Calculated properties

Task: estimate the r2SCAN+rVV10 result for the (0001) surface of PtPo2 in P-3m1.
Answer: workfunction 4.2 eV

Q: What does r2SCAN meta-GGA give for the (010) surface of AcThB2C2 in P-1?
A: The workfunction is 2.2 eV.

Task: estimate the DFT (PBE) result for the (001) surface of Th3GeS2 in I4/mmm.
Answer: workfunction 2.2 eV

Task: estimate the r2SCAN meta-GGA result for the (20-1) surface of Ba2Rh5B4 in C2/m.
Answer: workfunction 2.3 eV

Task: estimate the r2SCAN+rVV10 result for ThRu₂P₂(103) surface in I4/mmm.
Answer: workfunction 4.0 eV

Q: What does r2SCAN meta-GGA give for Sr₂Pd₆Sb(001) surface in C2/m?
A: The workfunction is 3.4 eV.

Q: What does r2SCAN meta-GGA give for Ba₂SrPd₂(213̄1) surface in R3̄?
A: The workfunction is 2.3 eV.

Q: What does r2SCAN+rVV10 give for LiRaPt₂Al₂(0001) surface in P6₃/mmc?
A: The workfunction is 1.9 eV.

Task: estimate the r2SCAN meta-GGA result for ZrGa₂(112) surface in I4₁/amd.
Answer: workfunction 4.1 eV

Measurements on Pt2Si (I4/mmm) find a work function of 5.6 eV.
Q: What does r2SCAN meta-GGA give for the (112) surface of Pt2Si in I4/mmm?
A: The workfunction is 5.2 eV.

Q: What does r2SCAN meta-GGA give for the (211) surface of CsCl-type RuSi in Pm-3m?
A: The workfunction is 4.6 eV.

Q: What does r2SCAN meta-GGA give for PaRh₃Be(110) surface in Pm3̄m?
A: The workfunction is 3.7 eV.

Task: estimate the DFT (PBE) result for B2 ZrRu(110) surface in Pm3̄m.
Answer: workfunction 4.1 eV

Q: What does r2SCAN+rVV10 give for CsZrTe₂(0001) surface in R3̄m?
A: The workfunction is 1.9 eV.

Q: What does r2SCAN meta-GGA give for LaNiIn(101̄0) surface in P6̄2m (spin-unpolarized)?
A: The workfunction is 2.8 eV.

Task: estimate the r2SCAN+rVV10 result for the (0001) surface of Ba3Pt2 in P-3m1.
Answer: workfunction 2.6 eV